1. reaction of GaF₃ with SiHCl₃ to form Ga(SiCl₃)F₂ and HF in the gas phase: transition-state theory with Eckart tunneling on ωB97M-V//ωB97X-D3(BJ) (remark: not checked against measurements) log10 of the fraction of collisions leading to reaction at 100 °C (high-pressure limit) -22.9, log10 of the fraction of collisions leading to reaction at 200 °C (high-pressure limit) -19.1, log10 of the fraction of collisions leading to reaction at 300 °C (high-pressure limit) -16.6, log10 of the fraction of collisions leading to reaction at 400 °C (high-pressure limit) -14.8
2. gas-phase ligand exchange Ta((CH3)3CN)(N(CH3)2)3 + Al(CH3)3 → Ta((CH3)3CN)(N(CH3)2)2(CH3) + Al(N(CH3)2)(CH3)2: transition-state theory with Eckart tunneling on ωB97M-V//ωB97X-D3(BJ) (remark: not checked against measurements; overstated, as the saddle lies below the reactants; the pair may be trapped as a complex) log10 of the fraction of collisions leading to reaction at 100 °C (high-pressure limit) -5.0, log10 of the fraction of collisions leading to reaction at 200 °C (high-pressure limit) -5.6, log10 of the fraction of collisions leading to reaction at 300 °C (high-pressure limit) -6.0, log10 of the fraction of collisions leading to reaction at 400 °C (high-pressure limit) -6.2
3. exchange reaction SiHCl(CH₃)₂(g) + Al(CH₃)₃(g) → SiH(CH₃)₃(g) + Al(CH₃)₂Cl(g): transition-state theory with Eckart tunneling on ωB97M-V//ωB97X-D3(BJ) (remark: not checked against measurements) log10 of the fraction of collisions leading to reaction at 100 °C (high-pressure limit) -17.1, log10 of the fraction of collisions leading to reaction at 200 °C (high-pressure limit) -14.7, log10 of the fraction of collisions leading to reaction at 300 °C (high-pressure limit) -13.2, log10 of the fraction of collisions leading to reaction at 400 °C (high-pressure limit) -12.0
4. gas-phase ligand exchange Ir(acac)(cod) + AlI3 → Ir(cod)I + Al(acac)I2, acac: acetylacetonate, cod: 1,5-cyclooctadiene: transition-state theory with Eckart tunneling on ωB97M-V//ωB97X-D3(BJ) (remark: not checked against measurements; overstated, as the saddle lies below the reactants; the pair may be trapped as a complex) log10 of the fraction of collisions leading to reaction at 100 °C (high-pressure limit) 0.0, log10 of the fraction of collisions leading to reaction at 200 °C (high-pressure limit) -0.1, log10 of the fraction of collisions leading to reaction at 300 °C (high-pressure limit) -0.8, log10 of the fraction of collisions leading to reaction at 400 °C (high-pressure limit) -1.7
5. gas-phase addition Nb((CH₃)₃CN)(N(CH₃)₂)3 + BCl₃ → Nb(BCl₂NC(CH₃)₃)(N(CH₃)₂)3Cl: transition-state theory with Eckart tunneling on ωB97M-V//ωB97X-D3(BJ) (remark: not checked against measurements; overstated, as the saddle lies below the reactants; may be far slower at low pressure) log10 of the fraction of collisions leading to reaction at 100 °C (high-pressure limit) -5.4, log10 of the fraction of collisions leading to reaction at 200 °C (high-pressure limit) -5.6, log10 of the fraction of collisions leading to reaction at 300 °C (high-pressure limit) -5.6, log10 of the fraction of collisions leading to reaction at 400 °C (high-pressure limit) -5.7
6. the gas-phase insertion SiH2I2 + SiHCl → SiH2ISiHClI: transition-state theory with Eckart tunneling on ωB97M-V//ωB97X-D3(BJ) (remark: this method missed its lab check on rates; overstated, as the saddle lies below the reactants; may be far slower at low pressure) log10 of the fraction of collisions leading to reaction at 100 °C (high-pressure limit) -4.5, log10 of the fraction of collisions leading to reaction at 200 °C (high-pressure limit) -4.6, log10 of the fraction of collisions leading to reaction at 300 °C (high-pressure limit) -4.7, log10 of the fraction of collisions leading to reaction at 400 °C (high-pressure limit) -4.8
7. BBr(OH)₂ + H₂O → B(OH)₃ + HBr (gas-phase protonolysis): transition-state theory with Eckart tunneling on ωB97M-V//ωB97X-D3(BJ) (remark: this method missed its lab check on rates) log10 of the fraction of collisions leading to reaction at 100 °C (high-pressure limit) -8.7, log10 of the fraction of collisions leading to reaction at 200 °C (high-pressure limit) -7.7, log10 of the fraction of collisions leading to reaction at 300 °C (high-pressure limit) -7.0, log10 of the fraction of collisions leading to reaction at 400 °C (high-pressure limit) -6.6
8. AlCl₃ + HBr → AlBrCl₂ + HCl (gas-phase protonolysis): transition-state theory with Eckart tunneling on ωB97M-V//ωB97X-D3(BJ) (remark: this method missed its lab check on rates; overstated, as the saddle lies below the reactants) log10 of the fraction of collisions leading to reaction at 100 °C (high-pressure limit) -2.8, log10 of the fraction of collisions leading to reaction at 200 °C (high-pressure limit) -3.0, log10 of the fraction of collisions leading to reaction at 300 °C (high-pressure limit) -3.0, log10 of the fraction of collisions leading to reaction at 400 °C (high-pressure limit) -3.1
9. gas-phase addition reaction Ir[MeC(NMe)2](CO) + CH₄ → IrH[MeC(NMe)2](CH₃)(CO), Me-amd: N,N'-dimethylacetamidinate: transition-state theory with Eckart tunneling on ωB97M-V//ωB97X-D3(BJ) (remark: this method missed its lab check on rates; in ωB97M-V at 300 °C it's limited by collisions, so only an upper bound; overstated, as the saddle lies below the reactants; may be far slower at low pressure) log10 of the fraction of collisions leading to reaction at 100 °C (high-pressure limit) 0.0, log10 of the fraction of collisions leading to reaction at 200 °C (high-pressure limit) 0.0, log10 of the fraction of collisions leading to reaction at 300 °C (high-pressure limit) 0.0, log10 of the fraction of collisions leading to reaction at 400 °C (high-pressure limit) -0.1
10. exchange reaction ReF₆(g) + SiCl₄(g) → ReClF₅(g) + SiCl₃F(g): transition-state theory with Eckart tunneling on ωB97M-V//ωB97X-D3(BJ) (remark: not checked against measurements; strong spin-orbit coupling is left out) log10 of the fraction of collisions leading to reaction at 100 °C (high-pressure limit) -22.6, log10 of the fraction of collisions leading to reaction at 200 °C (high-pressure limit) -19.0, log10 of the fraction of collisions leading to reaction at 300 °C (high-pressure limit) -16.6, log10 of the fraction of collisions leading to reaction at 400 °C (high-pressure limit) -14.9
11. gas-phase protolysis Ti(N(CH3)2)2Cl2 + HI → Ti(N(CH3)2)2ClI + HCl: transition-state theory with Eckart tunneling on ωB97M-V//ωB97X-D3(BJ) (remark: this method missed its lab check on rates) log10 of the fraction of collisions leading to reaction at 100 °C (high-pressure limit) -11.4, log10 of the fraction of collisions leading to reaction at 200 °C (high-pressure limit) -9.9, log10 of the fraction of collisions leading to reaction at 300 °C (high-pressure limit) -9.0, log10 of the fraction of collisions leading to reaction at 400 °C (high-pressure limit) -8.3
12. SiHI₂NH₂ + NH₃ → SiI₂(NH₂)₂ + H₂ (gas-phase protonolysis): transition-state theory with Eckart tunneling on ωB97M-V//ωB97X-D3(BJ) (remark: this method missed its lab check on rates) log10 of the fraction of collisions leading to reaction at 100 °C (high-pressure limit) -22.2, log10 of the fraction of collisions leading to reaction at 200 °C (high-pressure limit) -18.8, log10 of the fraction of collisions leading to reaction at 300 °C (high-pressure limit) -16.5, log10 of the fraction of collisions leading to reaction at 400 °C (high-pressure limit) -14.8
13. gas-phase insertion pathway from B(CH₃)₃ + GeH₂ to CH₃B(CH₃)GeH₂CH₃: transition-state theory with Eckart tunneling on ωB97M-V//ωB97X-D3(BJ) (remark: this method missed its lab check on rates; overstated, as the saddle lies below the reactants; may be far slower at low pressure) log10 of the fraction of collisions leading to reaction at 100 °C (high-pressure limit) -0.2, log10 of the fraction of collisions leading to reaction at 200 °C (high-pressure limit) -0.9, log10 of the fraction of collisions leading to reaction at 300 °C (high-pressure limit) -1.6, log10 of the fraction of collisions leading to reaction at 400 °C (high-pressure limit) -2.0
14. V(N(CH₃)₂)4(g) + HCOOH(g) → V(N(CH₃)₂)3(HCOO)(g) + HN(CH₃)₂(g): transition-state theory with Eckart tunneling on ωB97M-V//ωB97X-D3(BJ) (remark: this method missed its lab check on rates; overstated, as the saddle lies below the reactants) log10 of the fraction of collisions leading to reaction at 100 °C (high-pressure limit) -2.2, log10 of the fraction of collisions leading to reaction at 200 °C (high-pressure limit) -3.0, log10 of the fraction of collisions leading to reaction at 300 °C (high-pressure limit) -3.5, log10 of the fraction of collisions leading to reaction at 400 °C (high-pressure limit) -3.8
15. gas-phase reaction Ir(hfac)(CO)₂ + CH₄ → IrH(hfac)(CH₃)(CO)₂, hfac: hexafluoroacetylacetonate: transition-state theory with Eckart tunneling on ωB97M-V//ωB97X-D3(BJ) (remark: this method missed its lab check on rates; may be far slower at low pressure) log10 of the fraction of collisions leading to reaction at 100 °C (high-pressure limit) -23.5, log10 of the fraction of collisions leading to reaction at 200 °C (high-pressure limit) -19.2, log10 of the fraction of collisions leading to reaction at 300 °C (high-pressure limit) -16.4, log10 of the fraction of collisions leading to reaction at 400 °C (high-pressure limit) -14.4
16. gas-phase protolysis TaH2Cp2Cl + HCl → TaHCp2Cl2 + H2: transition-state theory with Eckart tunneling on ωB97M-V//ωB97X-D3(BJ) (remark: this method missed its lab check on rates) log10 of the fraction of collisions leading to reaction at 100 °C (high-pressure limit) -13.7, log10 of the fraction of collisions leading to reaction at 200 °C (high-pressure limit) -11.7, log10 of the fraction of collisions leading to reaction at 300 °C (high-pressure limit) -10.3, log10 of the fraction of collisions leading to reaction at 400 °C (high-pressure limit) -9.4